Formula  Space group  System  Functional  Remark  Result
Cd3SnS4  P4/mmm  P substituting for S (next to 5 Cd and 1 Sn), 1 in 16  HSE06 hybrid DFT  doubtful  average DOS within approximately ±0.4 eV of the Fermi level 0.115 states/eV per atom
orthorhombic Nb3As2P  Imm2, no. 44  neutral As-on-P antisite, 36-atom cell, from the pure elements  BEEF-vdW  doubtful: it includes the strain energy of another functional's geometry  formation energy E_f 0.8 eV
tetragonal NaBaAgSnSe4  I-4, no. 82  Sr substituting for Na, 1 in 4  r2SCAN meta-GGA  -  substitution energy E_sub -0.6 eV
orthorhombic Sr3GeO  Imma, no. 74  As substituting for Ge, 1 in 8  HSE06 hybrid DFT  doubtful: it includes the strain energy of another functional's geometry  substitution energy E_sub -0.6 eV
triclinic Ta3S5  P1, no. 1  -  MACE-MPA-0 (machine-learned potential)  -  formation energy -1.1 eV per atom
monoclinic Sc6As4TeS  C2/m, no. 12  -  MS1  -  average DOS within approximately ±0.4 eV of the Fermi level 0.328 states/eV per atom; ΔE_mix vs. Immm Sc3As2S and Immm Sc3As2Te 4.483 meV/atom
cubic RhGaSb  F-43m, no. 216  neutral missing Sb atom, 24-atom cell  r2SCAN meta-GGA  -  average DOS within approximately ±0.4 eV of the Fermi level 0.472 states/eV per atom
tetragonal RuRh8  I4/mmm, no. 139  -  PBEsol+DMFT  -  maximum long-time d-shell magnetic moment in the paramagnetic phase 0.184 Bohr magnetons; maximum short-time (τ = 0) d-shell moment 1.631 Bohr magnetons; quasiparticle mass enhancement 1.211